[HSE06] (100)-oriented zircon-type ScVO4 surface, outermost layer O, subsurface ScVO2, from the bulk band edges: VBM depth below vacuum = 9.0 eV
[HSE06] Bi2In4S9 (P21/m), (001) surface, ending in Bi over S (out of InS2), S, InS (out of InS2) and In, from the bulk band edges: VBM depth below vacuum = 4.7 eV
[r²SCAN] (001)-oriented Pb6CdTeO10 surface (#20), outermost layer Pb, subsurface half a plane of O and O, from the bulk band edges: VBM depth below vacuum = 5.5 eV
[HSE06] (10-110)-oriented hexagonal GeSb2Te4 surface, outermost layer Te, subsurface Sb, from the bulk band edges: VBM depth below vacuum = 4.5 eV
[r2SCAN+rVV10] (10-11)-oriented Ba3TeS2 surface (#164), outermost layer half a plane of Te, subsurface Ba, from the bulk band edges: VBM depth below vacuum = 4.6 eV
[HSE06] BaZnGeSe4 (Ama2), (100) surface, ending in half a plane of Ba over Se, from the bulk band edges: VBM depth below vacuum = 4.6 eV
[r²SCAN] (100)-oriented MgRu2O6 surface (#136), outermost layer 2 O, subsurface O, from the bulk band edges: VBM depth below vacuum = 6.5 eV
[r2SCAN+rVV10] (100)-oriented K9Fe2S7 surface (#198), outermost layer K, subsurface KS, from the bulk band edges: VBM depth below vacuum = 3.0 eV
[HSE06] (001)-oriented AgCuCdSiSe4 surface (#82), outermost layer Cu (out of AgCu), subsurface 2 Se, from the bulk band edges: VBM depth below vacuum = 5.5 eV
[r²SCAN] BaMg2F6 (P4/mmm), (101) surface, ending in half a plane of F over F and MgF, from the bulk band edges: VBM depth below vacuum = 8.6 eV
[r2SCAN+U] (310)-oriented GeVO4 surface (#109), outermost layer 2 O, subsurface GeV, from the bulk band edges: VBM depth below vacuum = 7.1 eV
[r²SCAN] Ca2YW2O8(AsO4) (#88), (001) slab, outermost layer 2 O, subsurface Ca, from the bulk band edges: VBM depth below vacuum = 7.7 eV